| formula | space group | system | functional | result |
|---|---|---|---|---|
| La3In2Ga | P-3m1 | +1.5% uniaxial strain along [11-20] | mBEEF | mean density of states in a window of roughly ±0.2 eV centred on EF 0.581 states/eV per atom |
| 1T-TaS2 | - | +2.4% uniaxial strain along [11-20] | r2SCAN+D3(BJ) | mean density of states in a window of roughly ±0.2 eV centred on EF 0.530 states/eV per atom; average Fermi velocity 5.168 10⁵ m/s; strain energy per atom 5.285 meV atom⁻¹; uniaxial tensile stress (negative in compression) 3.561 GPa |
| Sc2C | P-3m1 | +0.5% biaxial strain in the (0001) plane | r2SCAN | mean density of states in a window of roughly ±0.2 eV centred on EF 0.793 states/eV per atom; average Fermi velocity 2.188 10⁵ m/s; strain energy per atom 0.735 meV atom⁻¹; average in-plane stress (tensile positive) 1.247 GPa |
| WVSi2 | P4mm | - | LAK | mean density of states in a window of roughly ±0.2 eV centred on EF 0.450 states/eV per atom; average Fermi velocity 3.947 10⁵ m/s |
| Ru2NiAl3 | P-3m1 | at 7.5 GPa | r2SCAN | mean density of states in a window of roughly ±0.2 eV centred on EF 0.208 states/eV per atom |
| Sr2CuO3 | Immm | +2% biaxial strain in the (010) plane, other dimensions held | LDA | mean density of states in a window of roughly ±0.2 eV centred on EF 0.120 states/eV per atom; strain energy per atom 9.159 meV atom⁻¹; average in-plane stress (tensile positive) 4.972 GPa |
| Ta2Mo3N5 | P-6m2 | - | optPBE-vdW | mean density of states in a window of roughly ±0.2 eV centred on EF 0.455 states/eV per atom |
| Hf3Sn | Pm-3n | on the lattice of Nb3Sn | SCAN+rVV10 | mean density of states in a window of roughly ±0.2 eV centred on EF 0.997 states/eV per atom |
| TiFeNiAl | F-43m | - | PBEsol+SOC | mean density of states in a window of roughly ±0.2 eV centred on EF 0.788 states/eV per atom; max. atomic spin moment ms 0.347 Bohr magnetons; largest orbital moment magnitude on any atom 0.007 Bohr magnetons |
| Nb4InC2Se | P-6m2 | - | rSCAN | mean density of states in a window of roughly ±0.2 eV centred on EF 0.398 states/eV per atom |
| Hf3VN4 | Pmm2 | - | WC | mean density of states in a window of roughly ±0.2 eV centred on EF 0.462 states/eV per atom |
| Hf3S4Te2 | C2/m | +2% biaxial strain in the (100) plane | LDA | mean density of states in a window of roughly ±0.2 eV centred on EF 0.147 states/eV per atom |
| Ti5W | P-1 | - | HSE06 | mean density of states in a window of roughly ±0.2 eV centred on EF 0.750 states/eV per atom |
| Ta4W | R-3m | -1.5% uniaxial strain along [11-20] | r2SCAN+SOC | mean density of states in a window of roughly ±0.2 eV centred on EF 1.039 states/eV per atom; strain energy per atom 2.319 meV atom⁻¹; uniaxial tensile stress (negative in compression) -2.977 GPa |
| TiMo5Ir2 | P-4m2 | - | OFR2 | mean density of states in a window of roughly ±0.2 eV centred on EF 1.000 states/eV per atom |
| Y2Pt3AuAl2 | P3m1 | - | LDA | mean density of states in a window of roughly ±0.2 eV centred on EF 0.528 states/eV per atom |